1. 2H-WSe2 (P63/mmc) with O on 2.08% of the Se sites (6.7×10²⁰ cm⁻³), bulk layered crystal, periodic array of neutral dopants, at the undoped r2SCAN+rVV10 lattice, no spin-orbit coupling: LAK on r2SCAN+rVV10 geometries (remark: the same calculation in HSE06 missed its lab check) calculated doping-induced band gap change between the host-like band edges -0.001 eV